Calculated properties

| Formula | System | Functional | Remark | Result |
|---|---|---|---|---|
| aqueous-phase scission of the hafnium–oxygen bond in Hf(OH)F<sub>2</sub>-OHf(OH)<sub>3</sub> (a molecular model for HfO<sub>2</sub>) by the OH⁻ ion | 1 M etchant, +3 explicit H2O, hydrolytic cleavage | r2SCAN-D4/SMD//B3LYP-D4 | this method missed its lab check; the change with temperature is unreliable; the metal has fewer neighbors than in many solids, so may react far more easily than its film; the metal may hold too few waters; ωB97M-V's barriers on metals are below measured ones; forms with a further bridge, which can be much lower, were left out | log10 of the per-bond transition state theory rate in s⁻¹ at 80 °C in 1 M etchant 3.9 |
| aqueous cleavage of the Si-O bond of Si(OSi(OH)3)F2-OSi(OH)3 (a cluster model of SiO2) by HF2⁻ | microsolvated by 3 extra waters, 1 mol/L etchant, associative route | r2SCAN-D4/SMD//B3LYP-D4 | this method missed its lab check; the change with temperature is unreliable | log10 of the per-bond transition state theory rate in s⁻¹ at 80 °C in 1 M etchant 9.1 |
| reaction in which aqueous acid, as H<sub>3</sub>O⁺, hydrolyzes the Ge–N bond of a GeF<sub>3</sub>-NH<sub>2</sub> cluster mimicking an oxidized germanium nitride surface | microsolvated by 3 extra waters, 1 mol/L etchant, associative route | r2SCAN-D4/SMD//B3LYP-D4 | this method missed its lab check; the change with temperature is unreliable | log10 of the per-bond transition state theory rate in s⁻¹ at 80 °C in 1 M etchant -2.0; log10 of the per-bond transition state theory rate in s⁻¹ at 160 °C in 1 M etchant 0.8 |
| Si-H bond oxidation by HO<sub>2</sub>⁻ in water (Si cluster model SiH(SiH<sub>3</sub>)<sub>2</sub>-H) | stepwise oxidation, etchant concentration 1 mol/L, no extra explicit H2O | DLPNO-CCSD(T)/CBS//B3LYP-D4 plus ωB97M-V/SMD solvation | this method missed its lab check; the change with temperature is unreliable; with so few waters the barrier may be far off | log10 of the per-bond transition state theory rate in s⁻¹ at 80 °C in 1 M etchant 6.1 |
| wet chemical oxidation of the Ge-Si bond in SiGe (cluster model Ge(OH)<sub>3</sub>-SiH<sub>3</sub>) by ClO⁻ in water | multistep oxidation in 1 M etchant with 3 extra explicit solvent waters | LC-ωPBE-D3(BJ)/SMD//B3LYP-D4 | this method missed its lab check; the change with temperature is unreliable; only the oxidant's O transfer was searched, and its Cl transfer may be much faster; ωB97M-V's barriers for Ge and SiGe are far above those from measured etch rates | log10 of the per-bond transition state theory rate in s⁻¹ at 80 °C in 1 M etchant 4.9 |
| the aqueous cleavage of the Ge-Ge bond of Ge(SiH3)2(OH)-GeH3 (a cluster model of SiGe) by HF2⁻ | 3 further explicit waters, etchant at 1 mol/L, direct path with no adduct | r2SCAN-D4/SMD//B3LYP-D4 | this method missed its lab check; the change with temperature is unreliable; ωB97M-V's barriers for Ge and SiGe are far above those from measured etch rates | log10 of the per-bond transition state theory rate in s⁻¹ at 80 °C in 1 M etchant -6.7 |
| the aqueous cleavage of the Zr-O bond of Zr(OH)3-OZr(OH)3 (a cluster model of ZrO2) by HF | no further explicit waters, etchant at 1 mol/L, a path on which the metal first binds the new group | ωB97M-V/C-PCM//B3LYP-D4 | this method missed its lab check; the change with temperature is unreliable; the metal has fewer neighbors than in many solids, so may react far more easily than its film; the metal may hold too few waters; ωB97M-V's barriers on metals are below measured ones; forms with a further bridge, which can be much lower, were left out | log10 of the per-bond transition state theory rate in s⁻¹ at 80 °C in 1 M etchant 1.2 |
| F⁻-induced Si–O bond scission in Si(CH<sub>3</sub>)(OH)<sub>2</sub>–OSiH<sub>3</sub> (low-k SiCOH cluster model) in aqueous solution | 1 additional explicit water molecule(s), etchant 1 mol/L, associative pathway | LC-ωPBE-D3(BJ)/SMD//B3LYP-D4 | this method missed its lab check; the change with temperature is unreliable; with so few waters the barrier may be far off | log10 of the per-bond transition state theory rate in s⁻¹ at 80 °C in 1 M etchant 5.9 |
| the aqueous cleavage of the Si-Si bond of Si(OH)3-SiH2F (a cluster model of silicon) by water | 3 further explicit waters, in pure water, associative path | DLPNO-CCSD(T)/CBS//B3LYP-D4 plus ωB97M-V/SMD solvation | this method missed its lab check; the change with temperature is unreliable | log10 of the Eyring rate constant per bond (s⁻¹) in pure water at 80 °C -5.6; log10 of the Eyring rate constant per bond (s⁻¹) in pure water at 160 °C -4.0 |
| Ti-O cleavage reaction in the wet etch of Ti silicate by aqueous OH⁻ (model cluster TiF<sub>3</sub>-OSi(OH)<sub>3</sub>) | 1 M etchant, +3 explicit H2O, hydrolytic cleavage | ωB97M-V/C-PCM//B3LYP-D4 | this method missed its lab check; the change with temperature is unreliable; the metal has fewer neighbors than in many solids, so may react far more easily than its film; the metal may hold too few waters; ωB97M-V's barriers on metals are below measured ones; forms with a further bridge, which can be much lower, were left out | log10 of the per-bond transition state theory rate in s⁻¹ at 80 °C in 1 M etchant 8.1 |
| splitting of the silicon model compound SiF<sub>3</sub>-Si(OH)<sub>3</sub> at the Si-Si bond by the F⁻ anion in water | microsolvated by 3 extra waters, 1 mol/L etchant, associative route | ωB97M-V/C-PCM//B3LYP-D4 | this method missed its lab check; the change with temperature is unreliable | log10 of the per-bond transition state theory rate in s⁻¹ at 80 °C in 1 M etchant -0.6 |
| the aqueous cleavage of the Si-H bond of SiH2(SiH3)-H (a cluster model of silicon) by HF2⁻ with NH4⁺ | 3 further explicit waters, etchant at 1 mol/L, its parts already together, associative path | r2SCAN-D4/SMD//B3LYP-D4 | this method missed its lab check; the change with temperature is unreliable | log10 of the per-bond transition state theory rate in s⁻¹ at 80 °C with 1 M preformed etchant complex 1.2 |
| Ge-H cleavage, Ge(GeH<sub>3</sub>)<sub>3</sub>-H cluster for Ge, HF<sub>2</sub>⁻ with NH<sub>4</sub>⁺, aqueous | explicit solvation by 3 extra waters, 1 molar etchant in preassociated form, direct channel, not via an adduct | LC-ωPBE-D3(BJ)/SMD//B3LYP-D4 | this method missed its lab check; the change with temperature is unreliable; ωB97M-V's barriers for Ge and SiGe are far above those from measured etch rates | log10 of the per-bond transition state theory rate in s⁻¹ at 80 °C with 1 M preformed etchant complex -8.6 |
| Ti-O bond breaking by HF(aq) plus H<sub>3</sub>O⁺(aq) in TiO<sub>2</sub> modeled as a Ti(OH)<sub>2</sub>F-OTi(OH)<sub>3</sub> cluster | 3 additional explicit water molecules, 1 M preassociated etchant, incoming ligand binds to the metal first | r2SCAN-D4/SMD//B3LYP-D4 | this method missed its lab check; the change with temperature is unreliable; the metal has fewer neighbors than in many solids, so may react far more easily than its film; the metal may hold too few waters; ωB97M-V's barriers on metals are below measured ones; forms with a further bridge, which can be much lower, were left out | log10 of the per-bond transition state theory rate in s⁻¹ at 80 °C with 1 M preformed etchant complex 3.1 |
| cleavage of the Ge–Si bond by HF in water for the GeH<sub>2</sub>(SiH<sub>3</sub>)-SiH<sub>3</sub> cluster model of SiGe | no additional explicit waters, 1 M etchant, direct pathway without adduct formation | LC-ωPBE-D3(BJ)/SMD//B3LYP-D4 | this method missed its lab check; the change with temperature is unreliable; ωB97M-V's barriers for Ge and SiGe are far above those from measured etch rates | log10 of the per-bond transition state theory rate in s⁻¹ at 80 °C in 1 M etchant -17.6 |
| Si(SiH<sub>3</sub>)F<sub>2</sub>-SiH<sub>3</sub> + HO<sub>2</sub>⁻ (aqueous Si–Si cleavage, O–O bond retained, Si cluster model) | microsolvated by 3 extra waters, 1 mol/L etchant, associative route | PBE0-D3(BJ)/SMD//B3LYP-D4 | this method missed its lab check; the change with temperature is unreliable; another of the molecules may react from a side branch more easily | log10 of the per-bond transition state theory rate in s⁻¹ at 80 °C in 1 M etchant 4.0 |
| aqueous cleavage of the Hf-O bond in Hf(OH)<sub>3</sub>-OAl(OH)<sub>2</sub>(H<sub>2</sub>O) (cluster model of doped or mixed HfO<sub>2</sub>) by HF with H<sub>3</sub>O⁺ | 3 additional explicit water molecules, 1 M preassociated etchant, incoming ligand binds to the metal first | PBE0-D3(BJ)/SMD//B3LYP-D4 | this method missed its lab check; the metal has fewer neighbors than in many solids, so may react far more easily than its film; the metal may hold too few waters; ωB97M-V's barriers on metals are below measured ones; forms with a further bridge, which can be much lower, were left out | log10 of the per-bond transition state theory rate in s⁻¹ at 25 °C with 1 M preformed etchant complex 4.6 |
| the aqueous oxidation of the Ge-Si bond of Ge(OH)3-SiH3 (a cluster model of SiGe) by H2SO5 | 3 further explicit waters, etchant at 1 mol/L, its parts already together, multistep oxidation | r2SCAN-D4/SMD//B3LYP-D4 | this method missed its lab check; the change with temperature is unreliable; ωB97M-V's barriers for Ge and SiGe are far above those from measured etch rates | log10 of the per-bond transition state theory rate in s⁻¹ at 80 °C with 1 M preformed etchant complex 2.3; log10 of the per-bond transition state theory rate in s⁻¹ at 130 °C with 1 M preformed etchant complex 2.3 |
| Si-Ge bond oxidation by H<sub>2</sub>O<sub>2</sub> + NH<sub>3</sub> in water (SiGe, cluster model SiH(GeH<sub>3</sub>)(OH)-GeH<sub>3</sub>) | microsolvated by 3 additional waters, 1 M etchant with its components preassociated, oxidation via a stepwise route | r2SCAN-D4/SMD//B3LYP-D4 | this method missed its lab check; the change with temperature is unreliable; ωB97M-V's barriers for Ge and SiGe are far above those from measured etch rates | log10 of the per-bond transition state theory rate in s⁻¹ at 80 °C with 1 M preformed etchant complex 6.8 |
| the aqueous cleavage of the Si-Ge bond of Si(OH)3-GeH3 (a cluster model of SiGe) by acid hydrolysis with H3O⁺ | 3 further explicit waters, etchant at 1 mol/L, associative path | ωB97M-V/C-PCM//B3LYP-D4 | this method missed its lab check; the change with temperature is unreliable; probably too high, as the hydronium must stay beside the bond; ωB97M-V's barriers for Ge and SiGe are far above those from measured etch rates | log10 of the per-bond transition state theory rate in s⁻¹ at 80 °C in 1 M etchant -9.8; log10 of the per-bond transition state theory rate in s⁻¹ at 160 °C in 1 M etchant -7.6 |
| H<sub>2</sub>O<sub>2</sub>/HCl oxidation of the Ge-Ge bond in GeH<sub>2</sub>(OH)-GeH<sub>3</sub>, a cluster model of germanium, in water | microsolvated by 3 additional waters, 1 M etchant with its components preassociated, oxidation via a stepwise route | PBE0-D3(BJ)/SMD//B3LYP-D4 | this method missed its lab check; the change with temperature is unreliable; ωB97M-V's barriers for Ge and SiGe are far above those from measured etch rates | log10 of the per-bond transition state theory rate in s⁻¹ at 80 °C with 1 M preformed etchant complex -3.4 |
| aqueous cleavage of the Ge-Si bond of Ge(OH)-Si at a corner of a ten-atom cage cut from silicon and capped with H, as on a (111) face, with Si elsewhere (a cluster model of SiGe) by HF | 3 more waters included explicitly, 1 mol dm⁻³ etchant, proceeds directly with no adduct | ωB97M-V/C-PCM//B3LYP-D4 | this method missed its lab check; the change with temperature is unreliable; ωB97M-V's barriers for Ge and SiGe are far above those from measured etch rates | log10 of the per-bond transition state theory rate in s⁻¹ at 80 °C in 1 M etchant -12.3 |
| neutral aqueous hydrolysis of Ge(SiH<sub>3</sub>)(OH)<sub>2</sub>–SiH<sub>3</sub> (a cluster mimicking SiGe) at the Ge–Si bond | 1 further explicit water, in pure water, direct path with no adduct | r2SCAN-D4/SMD//B3LYP-D4 | this method missed its lab check; the change with temperature is unreliable; ωB97M-V's barriers for Ge and SiGe are far above those from measured etch rates | log10 of the Eyring rate constant per bond (s⁻¹) in pure water at 80 °C -11.7; log10 of the Eyring rate constant per bond (s⁻¹) in pure water at 160 °C -8.4 |
| Si–Si bond cleavage in SiH(OH)<sub>2</sub>-SiH<sub>3</sub> (a cluster model of silicon) via acid hydrolysis with aqueous H<sub>3</sub>O⁺ | 3 more waters included explicitly, 1 mol dm⁻³ etchant, proceeds directly with no adduct | LC-ωPBE-D3(BJ)/SMD//B3LYP-D4 | this method missed its lab check; the change with temperature is unreliable; probably too high, as the hydronium must stay beside the bond | log10 of the per-bond transition state theory rate in s⁻¹ at 80 °C in 1 M etchant -12.2; log10 of the per-bond transition state theory rate in s⁻¹ at 160 °C in 1 M etchant -9.4 |